Within DFT-PBEsol, lanthanum-doped Hf0.5Zr0.5O2 in the polar Pca2_1 phase, La on 12.5% of cation sites with compensating V_O on 3.12% of O sites (Hf14Zr14La4O62 SQS (one configuration), (001) film, in-plane strain 0% biaxial, single domain, long axis labelled 1, polarization axis labelled 3 with its sense taken from the fluorite parent) (remark: not checked against measurements) is found to have an effective piezoelectric coefficient d33,f of a clamped film along the film normal of -1.73 pm/V.
Within DFT (LDA), ZrO2:Ti (Pca2₁, Ti on 6.25% of cation sites) (Zr30Ti2O64 SQS (one configuration), (001) film, in-plane strain +2% biaxial, single domain, long axis labelled 1, polarization axis labelled 3 with its sense taken from the fluorite parent) (remark: not checked against measurements) is found to have an effective piezoelectric coefficient d33,f of a clamped film along the film normal of -7.70 pm/V.
Within DFT (LDA), wurtzite AlN containing 8.33 at.% lutetium relative to total cations ((0001) film, biaxial strain ε = -1%, one Al44Lu4N48 quasirandom cell, no domain walls) (remark: the same calculation in r2SCAN+rVV10 missed its lab check) is found to have an effective piezoelectric coefficient d33,f of a clamped film along the film normal of 4.70 pm/V.
Within r²SCAN+rVV10, boron-doped Hf0.5Zr0.5O2 in the polar Pca2_1 phase, B on 6.25% of cation sites with compensating V_O on 1.56% of O sites (fully relaxed (zero stress), one Hf15Zr15B2O63 SQS realization, single ferroelectric domain, Voigt axes 1 ∥ long lattice vector and 3 ∥ P counted from fluorite) (remark: not checked against measurements) is found to have an effective piezoelectric coefficient d33,f of a clamped film along c of -3.23 pm/V.
polar orthorhombic (Pca21) HfO2 with Sr on 3.12% of the cation sites and compensating vacancies on 1.56% of the O sites ((111) film at +2% biaxial strain, one quasi-random Hf31SrO63 cell, single domain, axis 1 the long one and 3 along the polarization as counted from fluorite) was studied in DFT (LDA) (remark: not checked against measurements), where its effective piezoelectric coefficient d33,f of a clamped film along the film normal equals -0.46 pm/V.
Within DFT-PBEsol, antimony-doped ZrO2 in the polar Pca2_1 phase, Sb on 12.5% of cation sites with compensating V_O on 3.12% of O sites (fully relaxed (zero stress), one Zr28Sb4O62 SQS realization, single ferroelectric domain, Voigt axes 1 ∥ long lattice vector and 3 ∥ P counted from fluorite) (remark: not checked against measurements; functionals disagree widely) is found to have an effective piezoelectric coefficient d33,f of a clamped film along c of -7.12 pm/V.
ZnO in the wurtzite structure ((0001) film, -3% biaxial strain, single-domain) was studied in DFT (r2SCAN) (remark: not checked against measurements; may be wrong, to judge by measurements), where its effective piezoelectric coefficient d33,f of a clamped film along the film normal equals 3.31 pm/V.
Within r²SCAN+rVV10, wurtzite AlN with Y on 16.7% of the cation sites ((0001) film at +3% biaxial strain, one quasi-random Al40Y8N48 cell, single domain) (remark: this method missed its lab check) is found to have an effective piezoelectric coefficient d33,f of a clamped film along the film normal of 9.69 pm/V.
Within r²SCAN+rVV10, wurtzite AlN with Ca on 8.33% of the cation sites and Zr on 8.33% of the cation sites ((0001) film at +2% biaxial strain, one quasi-random Al40Ca4Zr4N48 cell, single domain) (remark: this method missed its lab check) is found to have an effective piezoelectric coefficient d33,f of a clamped film along the film normal of 9.16 pm/V.
wurtzite AlN containing 33.3 at.% yttrium relative to total cations ((0001) film, biaxial strain ε = +3%, one Al32Y16N48 quasirandom cell, no domain walls) was studied in r²SCAN+rVV10 (remark: this method missed its lab check), where its effective piezoelectric coefficient d33,f of a clamped film along the film normal equals 12.64 pm/V.
Within DFT (LDA), Hf0.5Zr0.5O2:Si (Pca2₁, Si on 6.25% of cation sites) (Hf15Zr15Si2O64 SQS (one configuration), (001) film, in-plane strain -2% biaxial, single domain, long axis labelled 1, polarization axis labelled 3 with its sense taken from the fluorite parent) (remark: not checked against measurements) is found to have an effective piezoelectric coefficient d33,f of a clamped film along the film normal of -3.52 pm/V.
(Mg, Si)-codoped w-AlN with Mg on 16.7% and Si on 16.7% of cation sites ((0001) film, biaxial strain ε = -3%, one Al32Mg8Si8N48 quasirandom cell, no domain walls) was studied in r²SCAN+rVV10 (remark: this method missed its lab check), where its effective piezoelectric coefficient d33,f of a clamped film along the film normal equals 2.17 pm/V.
Within DFT (LDA), beryllium-doped Hf0.5Zr0.5O2 in the polar Pca2_1 phase, Be on 3.12% of cation sites with compensating V_O on 1.56% of O sites (Zr16Hf15BeO63 SQS (one configuration), (001) film, in-plane strain 0% biaxial, single domain, long axis labelled 1, polarization axis labelled 3 with its sense taken from the fluorite parent) (remark: not checked against measurements) is found to have an effective piezoelectric coefficient d33,f of a clamped film along the film normal of -4.14 pm/V.
Within r²SCAN+rVV10, gadolinium-doped ZrO2 in the polar Pca2_1 phase, Gd on 6.25% of cation sites with compensating V_O on 1.56% of O sites (Zr30Gd2O63 SQS (one configuration), (001) film, in-plane strain 0% biaxial, single domain, long axis labelled 1, polarization axis labelled 3 with its sense taken from the fluorite parent) (remark: not checked against measurements) is found to have an effective piezoelectric coefficient d33,f of a clamped film along the film normal of -3.32 pm/V.
yttrium-doped ZrO2 in the polar Pca2_1 phase, Y on 6.25% of cation sites with compensating V_O on 1.56% of O sites (Zr30Y2O63 SQS (one configuration), (111) film, in-plane strain +1% biaxial, single domain, long axis labelled 1, polarization axis labelled 3 with its sense taken from the fluorite parent) was studied in r²SCAN+rVV10 (remark: not checked against measurements), where its effective piezoelectric coefficient d33,f of a clamped film along the film normal equals -0.64 pm/V.
Pca2₁ HfO2 with an uncompensated oxygen-vacancy concentration of 3.12% of the O sublattice (monodomain (001) film under +2% biaxial epitaxial strain, Hf32O62 cell, long axis along 1, polarization (relative to fluorite) along 3) was studied in r²SCAN+rVV10 (remark: not checked against measurements), where its effective piezoelectric coefficient d33,f of a clamped film along the film normal equals -6.61 pm/V.
Within r²SCAN+rVV10, (Mg, Zr)-codoped w-AlN with Mg on 8.33% and Zr on 8.33% of cation sites ((0001) film, biaxial strain ε = -3%, one Al40Mg4Zr4N48 quasirandom cell, no domain walls) (remark: this method missed its lab check) is found to have an effective piezoelectric coefficient d33,f of a clamped film along the film normal of 3.36 pm/V.
Within DFT (LDA), wurtzite AlN containing 16.7 at.% gadolinium relative to total cations ((0001) film, biaxial strain ε = -3%, one Al40Gd8N48 quasirandom cell, no domain walls) (remark: the same calculation in r2SCAN+rVV10 missed its lab check) is found to have an effective piezoelectric coefficient d33,f of a clamped film along the film normal of 3.19 pm/V.
Within DFT (LDA), wurtzite Al0.67Sc0.33N with Y on 8.33% of the cation sites ((0001) film at 0% biaxial strain, one quasi-random Al28Sc16Y4N48 cell, single domain) (remark: the same calculation in r2SCAN+rVV10 missed its lab check) is found to have an effective piezoelectric coefficient d33,f of a clamped film along the film normal of 16.73 pm/V.
Within DFT-PBEsol, wurtzite AlN containing 8.33 at.% boron relative to total cations ((0001) film, biaxial strain ε = -1%, one Al44B4N48 quasirandom cell, no domain walls) (remark: the same calculation in r2SCAN+rVV10 missed its lab check) is found to have an effective piezoelectric coefficient d33,f of a clamped film along the film normal of 3.27 pm/V.
Within DFT (LDA), Pca2₁ HfO2 with an uncompensated oxygen-vacancy concentration of 1.56% of the O sublattice (monodomain (111) film under 0% biaxial epitaxial strain, Hf32O63 cell, long axis along 1, polarization (relative to fluorite) along 3) (remark: not checked against measurements) is found to have an effective piezoelectric coefficient d33,f of a clamped film along the film normal of -1.36 pm/V.
Within DFT-PBEsol, wurtzite Al0.75Sc0.25N containing 8.33 at.% yttrium relative to total cations ((0001) film, biaxial strain ε = +2%, one Al32Sc12Y4N48 quasirandom cell, no domain walls) (remark: the same calculation in r2SCAN+rVV10 missed its lab check) is found to have an effective piezoelectric coefficient d33,f of a clamped film along the film normal of 19.50 pm/V.
indium-doped ZrO2 in the polar Pca2_1 phase, In on 6.25% of cation sites with compensating V_O on 1.56% of O sites (Zr30In2O63 SQS (one configuration), (001) film, in-plane strain -2% biaxial, single domain, long axis labelled 1, polarization axis labelled 3 with its sense taken from the fluorite parent) was studied in DFT-PBEsol (remark: not checked against measurements; functionals disagree widely), where its effective piezoelectric coefficient d33,f of a clamped film along the film normal equals -1.69 pm/V.
Within r²SCAN+rVV10, yttrium-doped Hf0.5Zr0.5O2 in the polar Pca2_1 phase, Y on 12.5% of cation sites with compensating V_O on 3.12% of O sites (Hf14Zr14Y4O62 SQS (one configuration), (001) film, in-plane strain -2% biaxial, single domain, long axis labelled 1, polarization axis labelled 3 with its sense taken from the fluorite parent) (remark: not checked against measurements) is found to have an effective piezoelectric coefficient d33,f of a clamped film along the film normal of -0.53 pm/V.
Hf0.5Zr0.5O2:Ge (Pca2₁, Ge on 6.25% of cation sites) (Hf15Zr15Ge2O64 SQS (one configuration), (111) film, in-plane strain +1% biaxial, single domain, long axis labelled 1, polarization axis labelled 3 with its sense taken from the fluorite parent) was studied in DFT (LDA) (remark: not checked against measurements), where its effective piezoelectric coefficient d33,f of a clamped film along the film normal equals -1.60 pm/V.
Within DFT (r2SCAN), (Mg, Ti)-codoped w-AlN with Mg on 16.7% and Ti on 16.7% of cation sites ((0001) film, biaxial strain ε = -3%, one Al32Mg8Ti8N48 quasirandom cell, no domain walls) (remark: the same calculation in r2SCAN+rVV10 missed its lab check) is found to have an effective piezoelectric coefficient d33,f of a clamped film along the film normal of 2.99 pm/V.
barium-doped HfO2 in the polar Pca2_1 phase, Ba on 6.25% of cation sites with compensating V_O on 3.12% of O sites (Hf30Ba2O62 SQS (one configuration), (001) film, in-plane strain 0% biaxial, single domain, long axis labelled 1, polarization axis labelled 3 with its sense taken from the fluorite parent) was studied in DFT (r2SCAN) (remark: not checked against measurements), where its effective piezoelectric coefficient d33,f of a clamped film along the film normal equals -3.94 pm/V.
Within DFT (LDA), wurtzite AlN with Zn on 16.7% of the cation sites and Ti on 16.7% of the cation sites ((0001) film at +2% biaxial strain, one quasi-random Al32Zn8Ti8N48 cell, single domain) (remark: the same calculation in r2SCAN+rVV10 missed its lab check) is found to have an effective piezoelectric coefficient d33,f of a clamped film along the film normal of 11.45 pm/V.
wurtzite Al0.75Sc0.25N containing 8.33 at.% gallium relative to total cations ((0001) film, biaxial strain ε = +3%, one Al32Sc12Ga4N48 quasirandom cell, no domain walls) was studied in r²SCAN+rVV10 (remark: this method missed its lab check), where its effective piezoelectric coefficient d33,f of a clamped film along the film normal equals 16.51 pm/V.
Within DFT (LDA), polar orthorhombic (Pca21) Hf0.5Zr0.5O2 with Gd on 6.25% of the cation sites and compensating vacancies on 1.56% of the O sites ((111) film at 0% biaxial strain, one quasi-random Hf15Zr15Gd2O63 cell, single domain, axis 1 the long one and 3 along the polarization as counted from fluorite) (remark: not checked against measurements) is found to have an effective piezoelectric coefficient d33,f of a clamped film along the film normal of -1.80 pm/V.
Within DFT (r2SCAN), Pca2₁ ZrO2 with an uncompensated oxygen-vacancy concentration of 1.56% of the O sublattice (monodomain (111) film under +2% biaxial epitaxial strain, Zr32O63 cell, long axis along 1, polarization (relative to fluorite) along 3) (remark: not checked against measurements) is found to have an effective piezoelectric coefficient d33,f of a clamped film along the film normal of -0.91 pm/V.
calcium-doped Hf0.5Zr0.5O2 in the polar Pca2_1 phase, Ca on 3.12% of cation sites with compensating V_O on 1.56% of O sites (Zr16Hf15CaO63 SQS (one configuration), (001) film, in-plane strain 0% biaxial, single domain, long axis labelled 1, polarization axis labelled 3 with its sense taken from the fluorite parent) was studied in DFT-PBEsol (remark: not checked against measurements), where its effective piezoelectric coefficient d33,f of a clamped film along the film normal equals -3.48 pm/V.